Simulation summary

CCs₃NiO₅ (space group No. 2) was studied in r2SCAN+U, where its crystallographic density Dx equals 4.17 g/cm³ and its energy above the convex hull of competing phases equals 23 meV atom⁻¹.
Within DFT (r2SCAN), Na₂AcCmPo₄ (space group No. 119) is found to have a crystallographic density Dx of 7.51 g/cm³, an energy above the convex hull of competing phases of 34 meV atom⁻¹ and a cohesive energy Ec of 3.56 eV per atom.